## intermetallic TiFeCoSn (space group F-43m)
DFT-LDA results
D(E) averaged from about 0.4 eV below to about 0.4 eV above EF: 0.710 states/eV per atom
spin polarisation of the electronic states near the Fermi level: 35.55 %
largest on-site spin moment: 0.650 Bohr magnetons

## Mo2CoNi3Si6 (space group Pm)
DFT (PBEsol) results
D(E) averaged from about 0.4 eV below to about 0.4 eV above EF: 0.511 states/eV per atom
energy relative to the composition-weighted average of MoNi₂Si₃ and MoCo₂Si₃ in their R3m forms: 8.495 meV per atom

## La5NS4 (space group C2/m), Gd substituting for La (site 2 of 3), 1 in 15
DFT (PBEsol) results
D(E) averaged from about 0.4 eV below to about 0.4 eV above EF: 0.459 states/eV per atom
spin polarisation of the electronic states near the Fermi level: -3.57 %
total spin moment per cell: 6.903 Bohr magnetons
largest on-site spin moment: 6.881 Bohr magnetons

## intermetallic La₃YIn₄ (space group P4/mmm)
DFT-LDA results
D(E) averaged from about 0.4 eV below to about 0.4 eV above EF: 0.700 states/eV per atom

## TaNb3Co8 (space group P3m1), neutral Co vacancy (site 1 of 4), 36-atom cell
r2SCAN meta-GGA results
D(E) averaged from about 0.4 eV below to about 0.4 eV above EF: 1.130 states/eV per atom
spin polarisation of the electronic states near the Fermi level: -17.07 %
total spin moment per cell: 44 Bohr magnetons
largest on-site spin moment: 1.834 Bohr magnetons

## BaSr₂AlO (barium strontium aluminum oxide) (space group P4/mmm)
r2SCAN+rVV10 results
D(E) averaged from about 0.4 eV below to about 0.4 eV above EF: 0.666 states/eV per atom

## FeN₄ (iron nitride) (space group P-1), point defect C_N (3-fold site), 1 in 28
r2SCAN meta-GGA results
D(E) averaged from about 0.4 eV below to about 0.4 eV above EF: 0.174 states/eV per atom
spin polarisation of the electronic states near the Fermi level: -18.96 %
total spin moment per cell: 1.026 Bohr magnetons
largest on-site spin moment: 0.798 Bohr magnetons

## Al2 As1 In1 N2 (space group Cm), point defect C_N (site 1 of 4), 1 in 12
optB88-vdW results
D(E) averaged from about 0.4 eV below to about 0.4 eV above EF: 0.067 states/eV per atom

## intermetallic YScInAl (space group P4mm), point defect Y_In⁰, 32-atom cell
DFT (PBEsol) results
D(E) averaged from about 0.4 eV below to about 0.4 eV above EF: 0.734 states/eV per atom

## intermetallic MgCu₅ (space group F-43m), point defect Zn_Mg, 1 in 4
revTPSS results
D(E) averaged from about 0.4 eV below to about 0.4 eV above EF: 0.335 states/eV per atom

## intermetallic SrCa₅Ag₆ (space group P2/m), point defect V_Ca⁰ (site 2 of 3), 24-atom cell
OFR2 results
D(E) averaged from about 0.4 eV below to about 0.4 eV above EF: 0.596 states/eV per atom

## Ca2CuO3 (space group Immm), Bi substituting for Ca, 1 in 10
MS-B86bl results
D(E) averaged from about 0.4 eV below to about 0.4 eV above EF: 0.182 states/eV per atom